Computed values

formula; case; method; remark; average bond length for the stretching mode [Å]; longitudinal Cartesian force constant between the bonded atoms [eV/Å²]; band composition (share of the assigned motion) [%]
OH-terminated α-cristobalite SiO2(101) with 4.9 single Si-OH groups per nm²; "band of the Si-O stretch of OH bonded to Si (mixed with the motion of the slab's own bonds; the higher in wavenumber of 2 such; 2 modes per cell) at the reacting site after the step O-H* + HfCl4 → O-HfCl3* + HCl, cell area 1.6 nm²"; r²SCAN+rVV10; the product may have lower forms; 1.615; 28.7; 71